{"formula": "Sc4SeS2", "sg": "R-3m, #166", "xc": "r²SCAN", "number of 3d electrons per scandium atom in filled states": 1.9, "mean energy of the filled scandium 3d states measured from the Fermi level [eV]": -2.66, "number of 4p electrons per selenium atom in filled states": 4.8, "mean energy of the filled selenium 4p states measured from the Fermi level [eV]": -5.01, "number of 3p electrons per sulfur atom in filled states": 4.7, "mean energy of the filled sulfur 3p states measured from the Fermi level [eV]": -5.63}
{"formula": "La2MgCu4Al3", "sg": "P-4m2, #115", "xc": "r²SCAN", "number of 5d electrons per lanthanum atom in filled states": 2.4, "mean energy of the filled lanthanum 5d states measured from the Fermi level [eV]": -2.01, "number of 4f electrons per lanthanum atom in filled states": 0.1, "mean energy of the filled lanthanum 4f states measured from the Fermi level [eV]": -1.68, "number of 3d electrons per copper atom in filled states": 9.7, "mean energy of the filled copper 3d states measured from the Fermi level [eV]": -3.26}
{"formula": "CsCuRhF6", "sg": "Imma, #74", "xc": "r2SCAN+U", "number of 5p electrons per cesium atom in filled states": 6.0, "occupied Cs 5p band center relative to the valence band maximum [eV]": -6.94, "number of 3d electrons per copper atom in filled states": 9.1, "occupied Cu 3d band center relative to the valence band maximum [eV]": -3.98, "number of 4d electrons per rhodium atom in filled states": 7.1, "occupied Rh 4d band center relative to the valence band maximum [eV]": -2.01}
{"formula": "BeGa2I4", "sg": "Cm, #8", "xc": "r2SCAN+rVV10", "number of 4s electrons per gallium atom in filled states": 1.9, "occupied Ga 4s band center relative to the valence band maximum [eV]": -3.57, "number of 4p electrons per gallium atom in filled states": 1.1, "number of 5p electrons per iodine atom in filled states": 5.1, "occupied I 5p band center relative to the valence band maximum [eV]": -2.03}
{"formula": "Mg4Pd2PtAg", "sg": "R-3m", "xc": "r²SCAN", "number of 4d electrons per palladium atom in filled states": 9.7, "mean energy of the filled palladium 4d states measured from the Fermi level [eV]": -3.10, "number of 5d electrons per platinum atom in filled states": 9.5, "mean energy of the filled platinum 5d states measured from the Fermi level [eV]": -3.26, "number of 4d electrons per silver atom in filled states": 9.9, "mean energy of the filled silver 4d states measured from the Fermi level [eV]": -5.57}
{"formula": "Ca2Ni4AlSn3", "sg": "P-4m2, #115", "xc": "r²SCAN", "number of 3d electrons per nickel atom in filled states": 9.0, "mean energy of the filled nickel 3d states measured from the Fermi level [eV]": -1.76, "number of 3p electrons per aluminum atom in filled states": 2.4, "mean energy of the filled aluminum 3p states measured from the Fermi level [eV]": -3.05, "number of 5s electrons per tin atom in filled states": 1.5, "mean energy of the filled tin 5s states measured from the Fermi level [eV]": -7.80}
{"formula": "Fr2Na3H5", "sg": "C2/m, #12", "xc": "r²SCAN", "number of 1s electrons per hydrogen atom in filled states": 1.6, "occupied H 1s band center relative to the valence band maximum [eV]": -0.62}
{"formula": "Mg6Ir5Zn", "sg": "Cmmm, #65", "xc": "r²SCAN", "number of 5d electrons per iridium atom in filled states": 8.6, "mean energy of the filled iridium 5d states measured from the Fermi level [eV]": -1.99, "number of 3d electrons per zinc atom in filled states": 10, "mean energy of the filled zinc 3d states measured from the Fermi level [eV]": -7.43}
{"formula": "pentahydrite (MgSO4·5H2O)", "xc": "r2SCAN+rVV10", "number of 1s electrons per hydrogen atom in filled states": 0.4, "occupied H 1s band center relative to the valence band maximum [eV]": -6.51, "number of 3p electrons per sulfur atom in filled states": 1.2, "occupied S 3p band center relative to the valence band maximum [eV]": -5.76, "number of 2p electrons per oxygen atom in filled states": 5.0, "occupied O 2p band center relative to the valence band maximum [eV]": -3.00}
{"formula": "YZnAlGe2", "sg": "P3m1", "xc": "r²SCAN", "number of 4s electrons per germanium atom in filled states": 1.4, "mean energy of the filled germanium 4s states measured from the Fermi level [eV]": -9.24, "number of 4p electrons per germanium atom in filled states": 3.5, "mean energy of the filled germanium 4p states measured from the Fermi level [eV]": -3.07}
{"formula": "LaRh2GaSb", "sg": "P4/nmm, #129", "xc": "r²SCAN", "number of 5p electrons per antimony atom in filled states": 3.3, "mean energy of the filled antimony 5p states measured from the Fermi level [eV]": -3.90}
{"formula": "Au3In2Sn2", "sg": "C2/m, #12", "xc": "r²SCAN", "number of 5d electrons per gold atom in filled states": 9.6, "mean energy of the filled gold 5d states measured from the Fermi level [eV]": -5.10, "number of 5s electrons per indium atom in filled states": 1.4, "mean energy of the filled indium 5s states measured from the Fermi level [eV]": -5.26, "number of 5p electrons per indium atom in filled states": 2.0, "mean energy of the filled indium 5p states measured from the Fermi level [eV]": -3.16}
{"formula": "Ta3IrAl2C", "sg": "Fd-3m, #227", "xc": "r²SCAN", "number of 2p electrons per carbon atom in filled states": 3.3, "mean energy of the filled carbon 2p states measured from the Fermi level [eV]": -4.94}
{"formula": "Sc4GeAsSe2", "sg": "P2/m, #10", "xc": "r²SCAN", "number of 3d electrons per scandium atom in filled states": 1.8, "mean energy of the filled scandium 3d states measured from the Fermi level [eV]": -3.01, "number of 4s electrons per germanium atom in filled states": 1.4, "mean energy of the filled germanium 4s states measured from the Fermi level [eV]": -8.74, "number of 4p electrons per germanium atom in filled states": 3.4, "mean energy of the filled germanium 4p states measured from the Fermi level [eV]": -2.17}
{"formula": "TlGaCl4", "sg": "Pnma, #62", "xc": "r2SCAN+rVV10", "number of 6s electrons per thallium atom in filled states": 2.0, "occupied Tl 6s band center relative to the valence band maximum [eV]": -2.47, "number of 6p electrons per thallium atom in filled states": 0.6, "number of 4s electrons per gallium atom in filled states": 0.8, "occupied Ga 4s band center relative to the valence band maximum [eV]": -7.79, "number of 4p electrons per gallium atom in filled states": 1.5}
{"formula": "EuGe2I6", "sg": "C2/m, #12", "xc": "r2SCAN+rVV10", "number of 5p electrons per iodine atom in filled states": 5.2, "occupied I 5p band center relative to the valence band maximum [eV]": -3.85}
{"formula": "SrIr2GeAs", "sg": "I4mm, #107", "xc": "r²SCAN", "number of 4s electrons per arsenic atom in filled states": 1.7, "mean energy of the filled arsenic 4s states measured from the Fermi level [eV]": -12.31, "number of 4p electrons per arsenic atom in filled states": 3.7, "mean energy of the filled arsenic 4p states measured from the Fermi level [eV]": -4.94}
{"formula": "Ni3Fe2Sb(PO4)6", "sg": "R3, #146", "xc": "r2SCAN+U", "number of 3d electrons per nickel atom in filled states": 8.1, "mean energy of the filled nickel 3d states measured from the Fermi level [eV]": -2.49, "number of 3d electrons per iron atom in filled states": 5.6, "mean energy of the filled iron 3d states measured from the Fermi level [eV]": -7.05, "number of 5s electrons per antimony atom in filled states": 0.7, "mean energy of the filled antimony 5s states measured from the Fermi level [eV]": -10.84}
{"formula": "Y3VO5(OH)3", "sg": "P21/m, #11", "xc": "r2SCAN+U", "number of 4d electrons per yttrium atom in filled states": 1.1, "occupied Y 4d band center relative to the valence band maximum [eV]": -4.37, "number of 3d electrons per vanadium atom in filled states": 3.0, "occupied V 3d band center relative to the valence band maximum [eV]": -3.75, "number of 2p electrons per oxygen atom in filled states": 4.9, "occupied O 2p band center relative to the valence band maximum [eV]": -3.96}
{"formula": "BaSrBiAt", "sg": "R3m", "xc": "r2SCAN+rVV10", "number of 6p electrons per astatine atom in filled states": 5.7, "occupied At 6p band center relative to the valence band maximum [eV]": -3.60}
{"formula": "Rb2HfMoN4", "sg": "I-4, #82", "xc": "r²SCAN", "number of 2p electrons per nitrogen atom in filled states": 4.2, "occupied N 2p band center relative to the valence band maximum [eV]": -2.10}
{"formula": "EuPdPt", "sg": "Imma, #74", "xc": "r²SCAN", "number of 5d electrons per platinum atom in filled states": 9.0, "mean energy of the filled platinum 5d states measured from the Fermi level [eV]": -3.19}
{"formula": "V2As", "sg": "Cmce, #64", "xc": "r²SCAN", "number of 3d electrons per vanadium atom in filled states": 4.0, "mean energy of the filled vanadium 3d states measured from the Fermi level [eV]": -1.98, "number of 4s electrons per arsenic atom in filled states": 1.6, "mean energy of the filled arsenic 4s states measured from the Fermi level [eV]": -12.41, "number of 4p electrons per arsenic atom in filled states": 3.9, "mean energy of the filled arsenic 4p states measured from the Fermi level [eV]": -4.60}
{"formula": "La5InSe8", "sg": "I-4, #82", "xc": "r2SCAN+rVV10", "number of 4p electrons per selenium atom in filled states": 4.5, "occupied Se 4p band center relative to the valence band maximum [eV]": -2.88}
{"formula": "Ni2Pt5Si", "sg": "Pbam, #55", "xc": "r²SCAN", "number of 3d electrons per nickel atom in filled states": 8.7, "mean energy of the filled nickel 3d states measured from the Fermi level [eV]": -2.17, "number of 5d electrons per platinum atom in filled states": 9.0, "mean energy of the filled platinum 5d states measured from the Fermi level [eV]": -3.80, "number of 3p electrons per silicon atom in filled states": 2.8, "mean energy of the filled silicon 3p states measured from the Fermi level [eV]": -5.69}
{"formula": "Fe4NiRh5", "sg": "P4/mmm, #123", "xc": "r²SCAN", "number of 3d electrons per iron atom in filled states": 6.4, "mean energy of the filled iron 3d states measured from the Fermi level [eV]": -3.94, "number of 3d electrons per nickel atom in filled states": 8.7, "mean energy of the filled nickel 3d states measured from the Fermi level [eV]": -2.31, "number of 4d electrons per rhodium atom in filled states": 8.4, "mean energy of the filled rhodium 4d states measured from the Fermi level [eV]": -3.13}
{"formula": "In2USnTe4", "sg": "P2/m", "xc": "r2SCAN+rVV10", "number of 5s electrons per indium atom in filled states": 1.8, "mean energy of the filled indium 5s states measured from the Fermi level [eV]": -3.67, "number of 5p electrons per indium atom in filled states": 1.3, "number of 6d electrons per uranium atom in filled states": 2.3, "number of 5f electrons per uranium atom in filled states": 3.0, "mean energy of the filled uranium 5f states measured from the Fermi level [eV]": -0.67}
{"formula": "K2Na2TeS", "sg": "P4mm, #99", "xc": "r2SCAN+rVV10", "number of 3p electrons per potassium atom in filled states": 6.0, "occupied K 3p band center relative to the valence band maximum [eV]": -13.69, "number of 5s electrons per tellurium atom in filled states": 1.8, "occupied Te 5s band center relative to the valence band maximum [eV]": -9.22, "number of 5p electrons per tellurium atom in filled states": 5.3, "occupied Te 5p band center relative to the valence band maximum [eV]": -0.76}
{"formula": "EuRhAl4Si2", "sg": "P4/mmm", "xc": "r²SCAN", "number of 5d electrons per europium atom in filled states": 1.9, "mean energy of the filled europium 5d states measured from the Fermi level [eV]": -3.80, "number of 4f electrons per europium atom in filled states": 6.8, "mean energy of the filled europium 4f states measured from the Fermi level [eV]": -0.59, "number of 4d electrons per rhodium atom in filled states": 8.6, "mean energy of the filled rhodium 4d states measured from the Fermi level [eV]": -3.48}
{"formula": "Fe8Co2Ni", "sg": "C2/m", "xc": "r²SCAN", "number of 3d electrons per iron atom in filled states": 6.7, "mean energy of the filled iron 3d states measured from the Fermi level [eV]": -2.75, "number of 3d electrons per cobalt atom in filled states": 7.7, "mean energy of the filled cobalt 3d states measured from the Fermi level [eV]": -2.89, "number of 3d electrons per nickel atom in filled states": 8.7, "mean energy of the filled nickel 3d states measured from the Fermi level [eV]": -3.08}
{"formula": "Sc4Ag3Zn", "sg": "P4/mmm, #123", "xc": "r²SCAN", "number of 3d electrons per scandium atom in filled states": 1.9, "mean energy of the filled scandium 3d states measured from the Fermi level [eV]": -1.70, "number of 4d electrons per silver atom in filled states": 9.7, "mean energy of the filled silver 4d states measured from the Fermi level [eV]": -5.38, "number of 3d electrons per zinc atom in filled states": 9.9, "mean energy of the filled zinc 3d states measured from the Fermi level [eV]": -7.23}
{"formula": "Ca2TeO5", "sg": "C2/c", "xc": "r²SCAN", "number of 5s electrons per tellurium atom in filled states": 0.7, "occupied Te 5s band center relative to the valence band maximum [eV]": -9.03, "number of 5p electrons per tellurium atom in filled states": 1.2, "occupied Te 5p band center relative to the valence band maximum [eV]": -4.96, "number of 2p electrons per oxygen atom in filled states": 5.2, "occupied O 2p band center relative to the valence band maximum [eV]": -1.99}